Simulation summary

Within DFT (PBEsol), AlAsBN in R3m is found to have a C33 of 351.1 GPa, a C44 of 71.38 GPa, a νH of 0.222, a speed of sound (longitudinal, polycrystalline) of 8.268 km/s, a vt (polycrystal) of 4.942 km/s and a Debye temperature ΘD from the average sound velocity of 704.5 K. C2Ta3W in P3m1 was studied in r2SCAN meta-GGA, where its C33 equals 534.7 GPa, its C44 equals 137.9 GPa, its ħω_p (directional average) equals 4.684 eV, its in-plane Drude plasma frequency equals 4.495 eV, its free-carrier plasma energy in the c direction equals 5.043 eV and its ⟨ρλ⟩ (orientational average) equals 15.57 10⁻¹⁶ Ω m². alpha-lithium metaaluminate was studied in DFT (PBEsol), where its C33 equals 258.7 GPa, its C44 equals 67.48 GPa, its νH equals 0.205, its speed of sound (longitudinal, polycrystalline) equals 9.316 km/s, its vt (polycrystal) equals 5.673 km/s and its Debye temperature ΘD from the average sound velocity equals 931.0 K. As measured, LiAlO2 (phase not stated) has a Debye temperature of 676 K (calorimetric, low-temperature heat capacity). Within r2SCAN meta-GGA, TiNbC2 in I41/amd is found to have a C33 of 610.4 GPa, a C44 of 199.8 GPa, a νH of 0.198, a speed of sound (longitudinal, polycrystalline) of 9.550 km/s, a vt (polycrystal) of 5.859 km/s and a Debye temperature ΘD from the average sound velocity of 873.5 K. Within DFT (PBEsol), SrCu2Ge2 in I4/mmm is found to have a C33 of 137.9 GPa, a C44 of 44.15 GPa, a νH of 0.267, a speed of sound (longitudinal, polycrystalline) of 4.633 km/s, a vt (polycrystal) of 2.613 km/s and a Debye temperature ΘD from the average sound velocity of 330.0 K. Within DFT (PBEsol), HfN2Ti in P-6m2 is found to have a C33 of 605.9 GPa, a C44 of 107.3 GPa, a ħω_p (directional average) of 4.350 eV, an in-plane Drude plasma frequency of 3.390 eV, a free-carrier plasma energy in the c direction of 5.812 eV and a ⟨ρλ⟩ (orientational average) of 14.50 10⁻¹⁶ Ω m². NaInO2 in R-3m was studied in DFT (PBEsol), where its C33 equals 146.8 GPa, its C44 equals 44.10 GPa, its νH equals 0.254, its speed of sound (longitudinal, polycrystalline) equals 5.599 km/s, its vt (polycrystal) equals 3.215 km/s and its Debye temperature ΘD from the average sound velocity equals 459.2 K. Within DFT (PBEsol), cristobalite-type boron arsenate is found to have a C33 of 106.2 GPa, a C44 of 49.06 GPa, a νH of 0.188, a speed of sound (longitudinal, polycrystalline) of 5.468 km/s, a vt (polycrystal) of 3.388 km/s and a Debye temperature ΘD from the average sound velocity of 491.2 K. Within DFT (PBEsol), C3TaTiW in I4mm is found to have a C33 of 701.2 GPa, a C44 of 172.8 GPa, a νH of 0.231, a speed of sound (longitudinal, polycrystalline) of 7.207 km/s, a vt (polycrystal) of 4.262 km/s and a Debye temperature ΘD from the average sound velocity of 644.1 K. HgO2Sr in R-3m (biaxially strained by +1.5% in the (0001) plane) was studied in DFT (PBEsol), where its C33 equals 178.3 GPa, its C44 equals 6.21 GPa, its total energy per atom referenced to zero strain equals 2.197 meV per atom, its average in-plane stress (σxx + σyy)/2 (tensile > 0) equals 1.233 GPa and its νH equals 0.373. Within DFT (PBEsol), ScAlN2 in R-3m is found to have a C33 of 510.8 GPa, a C44 of 144.1 GPa, a νH of 0.220, a speed of sound (longitudinal, polycrystalline) of 10.25 km/s, a vt (polycrystal) of 6.141 km/s and a Debye temperature ΘD from the average sound velocity of 946.6 K. Within DFT (PBEsol), Al2AsP in P3m1 (biaxially strained by +2.4% in the (0001) plane) is found to have a C33 of 143.8 GPa, a C44 of 34.67 GPa, a total energy per atom referenced to zero strain of 12.95 meV per atom, an average in-plane stress (σxx + σyy)/2 (tensile > 0) of 3.888 GPa, a νH of 0.251 and a speed of sound (longitudinal, polycrystalline) of 6.407 km/s.